Calculations on P substituting for Se in Ag2CdSnSe4 (I-42m) (1 in 20) with HSE06 yield an energy of substitution of 1.65 eV.
With PBEsol, we obtain for AlPTe$_2$Se$_2$ (P1) (remark: doubtful) a reciprocal of the direction-averaged inverse hole effective mass of 0.522 m0.
With HLE17, we obtain for a two-dimensional crystal of InGaS$_3$ (Cmc2$_1$) (1 layer thick) a VBM depth below vacuum of 8.48 eV.
Calculations on tin sesquiselenide (Pnma) with HSE06 yield a calculated electronic band gap of 0.85 eV.
With r2SCAN, we obtain for the (001) surface plane of Ca$_2$MnN$_3$ (P$\bar{1}$) (5.8 Å thick film) a conduction band minimum below the vacuum level of 2.72 eV.
Calculations on Y$_3$ScAl$_2$N$_6$ (C2/m) with MACE-MPA-0 (machine-learned potential) yield a heat of formation of -1.40 eV/atom.
Calculations on Lu incorporated on the Sr sublattice in Sr$_2$AuBiO$_6$ (C2/m) (1/10 substitution) with r2SCAN yield a lattice parameter along the a axis of 11.34 Å, a unit-cell parameter b of 5.605 Å, a unit-cell parameter c of 5.164 Å, a ⟨d$_{NN}$⟩ (dopant site, 5-fold coordination) of 2.302 Å and a volume change per atom of -0.414 %.
With r2SCAN, we obtain for a neutral Al vacancy (site 2 of 3) in HfRh6Al5 (C2/m) (36-atom cell, from the pure elements) an energy of formation of 2.28 eV.
Calculations on Ga incorporated on the In sublattice in Ti$_5$In$_2$ (C2/m) (1/8 substitution) with MACE-MPA-0 (machine-learned potential) yield an energy of substitution of -0.59 eV.
Calculations on a film, in (110) orientation, of IrRh$_4$ (roughly 8 Å in thickness, a {210} face of the cubic parent, outermost rhodium substituted with platinum) with LDA yield a near-Fermi-level density of states (DOS, window half-width ≈ 0.2 eV) of 1.316 states/eV per atom.
Calculations on a neutral vacant W site in WMo$_3$ (P2/m) (32-atom supercell) with HSE06 yield a near-Fermi-level density of states (DOS, window half-width ≈ 0.4 eV) of 0.442 states/eV per atom.
Calculations on a (001) film of AlSn4 (about 13 Å thick, with Pb for the outermost Sn) with r2SCAN yield a work function of 3.92 eV.